{"formula": "fluoroperovskite CsCaF3", "xc": "r2SCAN", "formation energy [eV per atom]": -3.75}
{"formula": "Sc2SiTe(100) slab", "sg": "I4_1/amd", "xc": "r2SCAN", "surface energy [J/m²]": 0.55}
{"formula": "CsZnI3(131) slab", "sg": "Cmc2_1", "xc": "r²SCAN+rVV10", "remark": "perhaps lowered by a distortion", "surface energy [J/m²]": 0.20}
{"formula": "NiIrP", "sg": "Pnma", "case": "(210) surface, no spin", "xc": "r2SCAN", "workfunction [eV]": 5.05}
{"formula": "Lu(OH)2Cl", "sg": "P2_1/m", "xc": "BSE on r²SCAN", "Cl K-edge XLD [Mb]": 0.18, "Bethe-Salpeter exciton binding energy Eb of the first Cl 1s absorption peak [eV]": -1.0}
{"formula": "ZnIn2SnO6", "sg": "R3", "xc": "r²SCANh, of the electrons alone, at long wavelengths", "birefringence": 0.050, "optical index n": 2.025}
{"formula": "MgSnO3", "sg": "R3c", "xc": "an optimally tuned hybrid (PBE-based)", "optimally tuned αSR [%]": 27.5, "mean-square spread of the Wannier orbital chosen for optimal tuning [Å²]": 0.90}
{"formula": "Fe6SiB2(111) slab", "sg": "Immm", "xc": "r2SCAN", "surface energy [J/m²]": 2.12}
{"formula": "Y2Zn15Ga2", "sg": "R-3m", "xc": "r2SCAN", "V/N [Å3/atom]": 15.7}
{"formula": "V5O6(BO3)", "sg": "Cmc2_1", "xc": "r²SCAN+U", "formation energy [eV per atom]": -2.48}
{"formula": "Ag2BeSnTe4", "sg": "I-42m", "case": "temperature: 300", "xc": "HSE06", "BTE-calculated κ_latt in the direction of easiest heat flow at 300 K (DFT-HSE06) [W m-1 K-1]": 2.55, "mean lattice contribution to the thermal conductivity at 300 K with all elements monoisotopic (Boltzmann equation, HSE06) [W m-1 K-1]": 2.32, "4-phonon scattering normalised by total scattering for heat-transporting modes at 300 K (phonon Boltzmann equation, HSE06 hybrid DFT) [%]": 21.6, "Λ50 at 300 K (phonon BTE, HSE06) [nm]": 58.9, "lattice thermal conductivity κa at 300 K (Boltzmann transport, HSE06 hybrid functional) [W m-1 K-1]": 2.55, "bb component of the lattice thermal conductivity tensor at 300 K (BTE with HSE06 force constants) [W m-1 K-1]": 2.55}
{"formula": "FeZn", "sg": "P4/mmm", "xc": "r2SCAN", "formation energy [eV per atom]": -0.01}
{"formula": "ZrGeO4", "sg": "I4_1/a", "xc": "perturbation theory (r²SCAN)", "AMSET input high-frequency relative permittivity": 4.5}
{"formula": "Ba2Cu3O5", "sg": "Cmmm", "xc": "r²SCAN+U", "calculated Kane parameter Ep for the transition across the lowest direct bandgap [eV]": 0.20, "calculated absorption onset offset E_onset − Eg [eV]": 0.35, "optical birefringence at 589 nm": 0.982, "refractive index at 589 nm": 2.26}
{"formula": "Cu2ZnSiTe2S2", "sg": "C2", "xc": "DD-RSH-CAM with spin-orbit coupling", "offset of the lowest direct gap above the band gap calculated with DD-RSH-CAM [eV]": 0.01}
{"formula": "Cu2CdGeSe2S2", "sg": "Pmn2_1", "xc": "r2SCAN", "total magnetic moment per atom [μ_B/atom]": 0.00}
{"formula": "Li7W5O16", "sg": "P1", "xc": "r²SCAN+U+rVV10", "V/N [Å3/atom]": 10.6}
{"formula": "theta-Al2O3", "xc": "HSE06", "calculated energy band gap [eV]": 6.60, "experiment": "band gap 7.4 eV (θ)"}
{"formula": "Sr4Se3S", "sg": "Pm-3m", "xc": "r²SCAN+rVV10", "shear modulus of elasticity [GPa]": 32, "elastic modulus [GPa]": 79}
{"formula": "YBiTe(001) slab", "sg": "P4/nmm", "xc": "r²SCAN+rVV10", "surface energy [J/m²]": 0.59}
{"formula": "LiNiNbO4", "sg": "P4_322", "xc": "r²SCAN+U", "shear modulus of elasticity [GPa]": 59, "elastic modulus [GPa]": 153}
{"formula": "AgBi2Se3Cl", "sg": "P21/m", "xc": "Boltzmann equation in r²SCAN+rVV10", "r2SCAN BTE mode-averaged phonon linewidth normalized by frequency at 300 K [%]": 8.87}
{"formula": "Hg3SeS2", "sg": "C2", "xc": "HSE06", "formation energy [eV per atom]": -0.26}
{"formula": "stannite-type Cu2ZnSiTe4", "xc": "r2SCAN", "κph,a (300 K, r2SCAN BTE) [W m-1 K-1]": 9.25, "lattice thermal cond. κ_latt ∥ b (T = 300 K, r2SCAN, Boltzmann eq.) [W m-1 K-1]": 9.25, "lattice thermal conductivity along [001] at 300 K obtained by solving the BTE with r2SCAN force constants [W m-1 K-1]": 7.32, "phonon MFP at 50% of cumulative κL at 300 K from the Boltzmann transport equation with r2SCAN [nm]": 143.9, "isotopically pure average lattice thermal conductivity at 300 K (r2SCAN, BTE) [W m-1 K-1]": 8.83, "four-phonon contribution to the total scattering rate of heat-carrying phonons at 300 K (BTE, r2SCAN) [%]": 15.0}
{"formula": "Y3Pt4Ge6(20-1) slab", "sg": "P2_1/m", "xc": "r2SCAN", "surface energy [J/m²]": 1.20}
{"formula": "Fe5Si(01-11) slab", "sg": "P-3m1", "xc": "r2SCAN", "surface energy [J/m²]": 2.42}
{"formula": "Y3MgAl", "sg": "P4_2nm", "xc": "r2SCAN", "largest site-resolved magnetic moment [μB]": 0.33, "volume magnetization μ0M [T]": 0.08, "absolute spin polarisation at the Fermi level [%]": 21}
{"formula": "BiCrTeO6", "sg": "P-31c", "xc": "r²SCAN with the gap of HSE06, with independent particles", "film extinction coefficient at 365 nm": 0.00, "film refractive index at 365 nm": 2.33}
{"formula": "La3GaTe6", "sg": "Cmc21", "xc": "perturbation theory (r²SCAN)", "AMSET input high-frequency relative permittivity": 8.5}
{"formula": "Zr6Ti12O(10-12) slab", "sg": "R-3m", "xc": "r2SCAN", "surface energy [J/m²]": 2.02}
{"formula": "Hg2ReO5", "sg": "P-1", "xc": "r²SCAN+rVV10", "formation energy [eV per atom]": -1.19}
{"formula": "BaNb2O6", "sg": "Pbam", "xc": "HSE06", "lattice thermal conductivity κa at 300 K (Boltzmann transport, HSE06 hybrid functional) [W m-1 K-1]": 6.33, "bb component of the lattice thermal conductivity tensor at 300 K (BTE with HSE06 force constants) [W m-1 K-1]": 1.72, "lattice thermal cond. κ_latt ∥ c (T = 300 K, HSE06, Boltzmann eq.) [W m-1 K-1]": 1.62, "Λ50 at 300 K (phonon BTE, HSE06) [nm]": 3.6, "mean lattice contribution to the thermal conductivity at 300 K with all elements monoisotopic (Boltzmann equation, HSE06) [W m-1 K-1]": 3.22, "4-phonon scattering normalised by total scattering for heat-transporting modes at 300 K (phonon Boltzmann equation, HSE06 hybrid DFT) [%]": 9.7}